Simulation summary

* OH-terminated m-HfO<sub>2</sub>(-111) (terminal OH: 2.3 nm⁻², bridging OH: 2.3 nm⁻²), surface O atom (bonded to 2 Hf, and to C of the adsorbate; 0.9 Å below the adsorbate-free surface's top heavy atom) beside intact adsorbed CF2, adsorption density 0.76 nm⁻²: r2SCAN ΔSCF on r2SCAN+rVV10 geometries (remark: its lab check passed, but had no case like this; at best metastable, as a reacted form is lower; a bond of the surface opens) O 1s binding energy (referenced to the vacuum level of the adsorbate-free surface, calibrated to one measured line) 536.88 eV, ΔE<sub>B</sub>(O 1s) relative to the substrate line 1.67 eV, initial-state term of ΔE<sub>B</sub>(O 1s) relative to the substrate line 1.08 eV, O 1s XPS shift due to final-state effects, measured from the substrate's own peak 0.59 eV
* hydroxylated m-ZrO<sub>2</sub>(-111) at a bridging OH coverage of 4.5 nm⁻², surface O atom (bonded to 3 Zr, and to C of the adsorbate; 0.6 Å below the adsorbate-free surface's top heavy atom) beside intact adsorbed hexafluorobutadiene, adsorption density 0.75 nm⁻²: r2SCAN ΔSCF on r2SCAN+rVV10 geometries (remark: its lab check passed, but had no case like this) O 1s binding energy (referenced to the vacuum level of the adsorbate-free surface, calibrated to one measured line) 536.82 eV, ΔE<sub>B</sub>(O 1s) relative to the substrate line 2.16 eV, initial-state term of ΔE<sub>B</sub>(O 1s) relative to the substrate line 1.24 eV, O 1s XPS shift due to final-state effects, measured from the substrate's own peak 0.92 eV
* OH-terminated α-cristobalite SiO<sub>2</sub>(101) bearing 4.9 single Si–OH groups per square nanometer, O atom (in C4H12NO3Si; bonded to O and Si) of the adsorbed product of the step O-SiH2(NHtBu)* + O3 → O-SiH(NHtBu)(OOOH)* (earlier: SiH2(NHtBu)2 binds at O-H and loses NHtBu as tBuNH2), adsorption density 0.61 nm⁻²: HSE06 ΔSCF on r2SCAN+rVV10 geometries (remark: its lab check passed, but had no case like this; the product may have lower forms; less sure, as electrons probably drifted into a level that the hole pulls down) O 1s binding energy (referenced to the vacuum level of the adsorbate-free surface, calibrated to one measured line) 538.91 eV, ΔE<sub>B</sub>(O 1s) relative to the substrate line 0.96 eV
* hydroxylated α-Al<sub>2</sub>O<sub>3</sub>(0001) surface with 15.3 bridging OH groups per nm², surface O atom (bonded to 2 Al, and to Al of the adsorbate; level with the adsorbate-free surface's top heavy atom) beside the adsorbed product of the step O-H* + AlMe2(OiPr) → O-AlMe(OiPr)* + CH4, adsorption density 0.73 nm⁻²: r2SCAN ΔSCF on r2SCAN+rVV10 geometries (remark: its lab check passed, but had no case like this; the product may have lower forms) O 1s binding energy (referenced to the vacuum level of the adsorbate-free surface, calibrated to one measured line) 533.91 eV, ΔE<sub>B</sub>(O 1s) relative to the substrate line -0.33 eV, initial-state term of ΔE<sub>B</sub>(O 1s) relative to the substrate line -0.69 eV, O 1s XPS shift due to final-state effects, measured from the substrate's own peak 0.36 eV
* a-Ta<sub>2</sub>O<sub>5</sub> with OH coverage of 4.7 nm⁻², surface O atom (bonded to H and Ta, and to Ti of the adsorbate; donating an H bond to O; 1.2 Å below the adsorbate-free surface's top heavy atom) beside the adsorbed product of the step O-H* + TiCl4 → O-TiCl3* + HCl, adsorption density 0.79 nm⁻²: HSE06 ΔSCF on r2SCAN+rVV10 geometries (remark: its lab check passed, but had no case like this; one small patch, and a learned potential made the glass; the surface is metastable, as it has a lower form; the product may have lower forms) O 1s binding energy (referenced to the vacuum level of the adsorbate-free surface, calibrated to one measured line) 536.19 eV, ΔE<sub>B</sub>(O 1s) relative to the substrate line 0.88 eV
* hydroxyl-terminated wurtzite ZnO(0001) with bridging OH at a surface density of 5.6 nm⁻², surface O atom (bonded to Zn, and to C of the adsorbate; accepting an H bond from O; 0.6 Å above the adsorbate-free surface's top heavy atom) beside intact adsorbed acetylacetone (enol), adsorption density 0.92 nm⁻²: HSE06 ΔSCF on r2SCAN+rVV10 geometries (remark: the slab has an unscreened polarization field; the slab's own field lowers the top's lines by roughly 0.2 eV against the substrate's; at best metastable, as a reacted form is lower; a bond of the surface opens) O 1s binding energy (referenced to the vacuum level of the adsorbate-free surface, calibrated to one measured line) 534.04 eV, ΔE<sub>B</sub>(O 1s) relative to the substrate line 0.93 eV
* pristine Cu<sub>2</sub>O(111), surface O atom (bonded to 3 Cu, and to Ga of the adsorbate; 0.4 Å below the adsorbate-free surface's top heavy atom) beside reacted GaEt3 (split into C4H10Ga (on O) and C2H5CuO (with CuO from the slab, with no bond to the surface)), adsorption density 0.81 nm⁻²: PBEsol ΔSCF on r2SCAN+rVV10 geometries (remark: its lab check passed, but had no case like this; another termination may be more stable; the surface is metastable, as it has a lower form; includes a rearrangement of the slab; other products may be lower) O 1s binding energy (referenced to the vacuum level of the adsorbate-free surface, calibrated to one measured line) 536.14 eV, ΔE<sub>B</sub>(O 1s) relative to the substrate line 0.13 eV
* (3OH + H<sub>2</sub>O)/GaN(0001) with one adsorbate on each top-layer Ga, surface O atom (bonded to 2 H and Ga; donating 2 H bonds to O; 0.1 Å below the adsorbate-free surface's top heavy atom) beside the adsorbed product of the step O-H* + Si2Cl6 → O-Si(SiCl3)Cl2* + HCl (SiCl3 = trichlorosilyl), adsorption density 0.95 nm⁻²: r2SCAN ΔSCF on r2SCAN+rVV10 geometries (remark: its lab check passed, but had no case like this; the slab has an unscreened polarization field; the surface is metastable, as it has a lower form; the slab's own field lowers the top's lines by roughly 0.2 eV against the substrate's; the product may have lower forms) O 1s binding energy (referenced to the vacuum level of the adsorbate-free surface, calibrated to one measured line) 538.06 eV